DFT results

| Crystal | Space group | Method | Remark | Mean altermagnetic splitting in HSE06 [eV] |
|---|---|---|---|---|
| triclinic Ti3MgLa4O12 | #2 | a test of r2SCAN+U's magnetic order (no splitting calculated) | not an altermagnet | 0.000 |